Calculated properties

rev-vdW-DF2 gives the band of the Si-O stretch of OH bonded to Si (mixed with the bend of OH bonded to Si; motion of the slab's own bonds; 5 modes per cell) at the reacting site before the step O-SiMe3* + HfCl4 → O-HfCl3* + SiMe3Cl (earlier: SiMe3(NMe2) binds at O-H and loses NMe2 as HNMe2) on (101) surface of α-cristobalite SiO₂ with 4.9 Q³ silanols/nm² (1.6 nm² supercell) (remark: not checked against measurements) an infrared intensity (per cell, field normal to the surface) of 360 km/mol.